r²SCAN run on P on the W site at the coincidence interface between tetragonal WSi₂(110) and Ta-terminated TaN(0001) in the WC structure, energetically preferred site, 0.71 nm² of interface per solute atom, 4:9 surface cells matched at 0.2°, mismatch strain of 3.1% and 2.3% taken up by TaN (remark: an idealized interface, with no sites tried inside the TaN) finished: shortest P–Si interatomic distance involving the solute = 2.32 Å, shortest P–W interatomic distance involving the solute = 2.60 Å, shortest P–Ta interatomic distance involving the solute = 2.69 Å, Bader partial charge of the P impurity atom = -1.44 e, V_Voronoi of the P solute = 14.6 Å3